Simulation summary

compound & case & functional & remark & result \\
\hline
OH-terminated amorphous HfO2 (6.7 OH nm⁻²) & reaction [C6H6N]* + HfCp(OMe)3 → OMe* + [C6H6N]Hf(C5H5)(OMe)2 (HfCp(OMe)3 = (cyclopentadienyl)trimethoxohafnium) at a full inhibitor layer of aniline (bound by aniline + OH* → C6H6N* + H2O; 4.2 per nm²), less one molecule per cell,, surface cell area 1.19 nm² & ωB97M-V//r2SCAN+rVV10 & not checked against measurements; from a constrained structure, not a true saddle; one patch of a glass that a learned potential made; the products lie above the transition state & transition-state energy referenced to the reactants at infinite separation -0.40 eV \\
methylated amorphous SiO2 (a model of SiOCH), with 2.8 Si-CH3 and 1.4 OH per nm², carrying the product of O-H* + Mo(MeCp)(CO)2(NO) → O-Mo(CO)2(NO)* + MeCpH & reaction Mo(CO)2(NO)* + H2 → Mo(CO)(NO)(H2)* + CO, surface cell area 1.45 nm² & ωB97M-V//r2SCAN+rVV10 & not checked against measurements; a lower path may exist; one patch of a glass that a learned potential made; the slab may have a lower form & activation barrier relative to the adsorbed state 1.55 eV; transition-state energy referenced to the reactants at infinite separation 1.49 eV \\
bare copper(111) & H2O adsorbed on a full inhibitor layer of 1,3-dimethylimidazol-2-ylidene (bound by IMe → C5H7N2* + ½ H2; 3.4 per nm²), in-plane cell area 1.48 nm², pressure of the gas 10 Pa & transition-state theory on rev-vdW-DF2//r2SCAN+rVV10 & r2SCAN+rVV10 missed its lab check on layers' densities and losses & log10 θ_mol,eq (fractional, non-reactive) at 250 °C -7.1 \\
bare cobalt(0001) & reaction Si(nPr)(OMe)3 → Si(nPr)(OMe)2* + OMe* (Si(nPr)(OMe)3 = trimethoxy(propyl)silane), in-plane cell area 1.47 nm², pressure of the gas 10 Pa & transition-state theory on rev-vdW-DF2//r2SCAN+rVV10 & this method missed its lab check on sticking probabilities; a higher saddle may lie on the way; a lower path may exist & log10 of the surface reaction rate constant relative to the adsorbed state, k in s⁻¹, T = 250 °C 3.9 \\
a-MoO3 with 4.1 OH/nm² (Mo native oxide model) & reaction O-H* + Ru(cymene)(chd) → O-Ru(cymene)(chd·H)* (Ru(cymene)(chd) = (1,3-cyclohexadiene)(p-cymene)ruthenium), surface cell area 1.46 nm² & HSE06-D3(BJ)//r2SCAN+rVV10 & r2SCAN+rVV10 missed its lab check on barriers; a lower path may exist; from a constrained structure, not a true saddle; one patch of a glass that a learned potential made & activation barrier relative to the adsorbed state 1.59 eV; transition-state energy referenced to the reactants at infinite separation -0.21 eV \\
pristine TiN(100) & reaction C6H13S* + H2 → HexSH + H* at a full inhibitor layer of hexanethiol (bound by HexSH → C6H13S* + ½ H2; 5.6 per nm²), surface cell area 1.78 nm² & rev-vdW-DF2//r2SCAN+rVV10 & r2SCAN+rVV10 missed its lab check on layers' densities and losses & ΔEr for forming the adsorbed products from the non-interacting reactants 1.15 eV; reaction energy from the separated reactants to the separated products 2.20 eV; energy cost of desorbing the volatile by-product 1.05 eV \\
Si0.5Ge0.5(100)-(2×1), with one H on each dimer atom & reaction Ge-H* + SiCl4 → Ge-Cl* + SiHCl3, 1.22 nm² cell & HSE06-D3(BJ)//r2SCAN+rVV10 & r2SCAN+rVV10 missed its lab check on barriers; one random arrangement of the alloy & activation barrier relative to the adsorbed state 1.48 eV; transition-state energy referenced to the reactants at infinite separation 0.99 eV \\
bare ruthenium(0001) & reaction C2H5S* + H2O → C2H6S + OH* at a full inhibitor layer of diethyl sulfide (bound by Et2S → C2H5S* + C2H5*; 2.5 per nm²), in-plane cell area 1.57 nm², pressure of the gas 10 Pa & transition-state theory on rev-vdW-DF2//r2SCAN+rVV10 & r2SCAN+rVV10 missed its lab check on layers' densities and losses; the reference surface relaxed to a lower form & Arrhenius activation energy of the surface reaction starting from the adsorbed state at 250 °C 0.98 eV; log10 of the surface reaction rate constant relative to the adsorbed state, k in s⁻¹, T = 250 °C 2.9; log10 of the rate constant of the reverse reaction in s⁻¹ at 250 °C 12.4; Arrhenius activation energy for product desorption into the gas phase at 250 °C 1.07 eV; base-10 logarithm of the product desorption rate constant in s⁻¹ at 250 °C 7.5; log10 of the reactive uptake coefficient at 250 °C -15.6 \\